PbSnSSe in R3m by PBEsol → lowest optical phonon at the zone centre (negative if imaginary) 40.09 cm⁻¹
PdAu4Sn in P-1 by PBEsol+DMFT → largest lasting moment of a d shell in the paramagnet 0.016 μB, largest instantaneous moment of a d shell 0.629 μB, mass enhancement of the quasiparticles 1.008